triclinic LiAg₅Cd₄ (P1̄) was studied in r2SCAN, where its volume equals 18.2 Å³/atom.